MgMnTa2Se6 (R-3m) | r2SCAN+rVV10 | E_f: -0.9 eV per atom
LuThO3F (R-3m) | DFT (r2SCAN) | E_f: -4.1 eV per atom
tetragonal chromium sulfide (Cr3S4) (I41/amd) | r2SCAN+U | E_f: -0.9 eV per atom; vs lab value: Cr3S4 (brezinaite, C2/m): formation enthalpy -599.2 kJ/mol (298.15 K)
Ta2NbO8 (Cmm2) | DFT (r2SCAN) | E_f: -2.8 eV per atom
orthorhombic intermetallic Mn3Fe13 (Amm2) | DFT (r2SCAN) | E_f: 0.1 eV per atom
tetragonal Zn2OS (I-42d) | r2SCAN+rVV10 | E_f: -1.3 eV per atom
monoclinic Bi2SbSe5 (C2/m) | r2SCAN+rVV10 | E_f: -0.3 eV per atom
Rb2HgP (R-3m) | DFT (r2SCAN) | E_f: -0.4 eV per atom
triclinic lanthanum titanium oxide (La3TiO6) (P-1) | r2SCAN+U | E_f: -3.6 eV per atom
trigonal BiSb2Se5 (P-3m1) | r2SCAN+rVV10 | E_f: -0.3 eV per atom
hexagonal copper silicide (CuSi) (P63/mmc) | DFT (r2SCAN) | E_f: 0.1 eV per atom
monoclinic ordered ZnTe0.6Se0.4 (C2) | r2SCAN+rVV10 | E_f: -0.6 eV per atom
Ga2B (P2) | DFT (r2SCAN) | E_f: 0.1 eV per atom
Sc2MoO5 (P21/c) | hybrid DFT (HSE06) | E_f: -3.0 eV per atom
tetragonal magnesium beryllium oxide (MgBeO2) (I-42d) | DFT (r2SCAN) | E_f: -2.8 eV per atom
triclinic ordered MgAl2Zr0.5Ti0.5N4 (P1) | DFT (r2SCAN) | E_f: -1.5 eV per atom
trigonal gallium germanide (Ga2Ge7) (P-3m1) | DFT (r2SCAN) | E_f: 0.0 eV per atom
Ga2IrO5 (P21/c) | DFT (r2SCAN) | E_f: -1.6 eV per atom
Mo2Te3 (Cmcm) | r2SCAN+rVV10 | E_f: -0.2 eV per atom
Bi3MnFe3ThO12 (R3) | DFT (r2SCAN) | E_f: -1.9 eV per atom
monoclinic ruthenium vanadium oxide (RuVO5) (P2/c) | r2SCAN+rVV10 | E_f: -1.8 eV per atom
GdBi3O6 (Pnna) | r2SCAN+rVV10 | E_f: -2.0 eV per atom
PdHf2O5 (C2), no spin | DFT (r2SCAN) | E_f: -2.9 eV per atom
monoclinic yttrium bismuth cobalt selenide (YBiCo2Se5) (Cm) | r2SCAN+rVV10 | E_f: -0.8 eV per atom
trigonal barium nickel indium oxide (BaNiInO4) (P31c) | r2SCAN+U | E_f: -1.9 eV per atom
monoclinic AgMnSbO4F2 (P21/c) | r2SCAN+U+rVV10 | E_f: -1.7 eV per atom
LaV3SiBi (Amm2) | DFT (r2SCAN) | E_f: -0.5 eV per atom
monoclinic intermetallic Zr5GaBi (C2/m) | DFT (r2SCAN) | E_f: -0.4 eV per atom
orthorhombic ordered MgSe0.6S0.4 (Immm) | r2SCAN+rVV10 | E_f: -1.6 eV per atom
monoclinic ordered Sr0.5Ca0.5NdCo2 (Pm) | DFT (r2SCAN) | E_f: 0.0 eV per atom
monoclinic iron tantalum selenide (Fe3TaSe5) (C2) | r2SCAN+rVV10 | E_f: -0.5 eV per atom
hexagonal copper tin oxide (CuSnO3) (P63/mmc) | r2SCAN+U | E_f: -1.2 eV per atom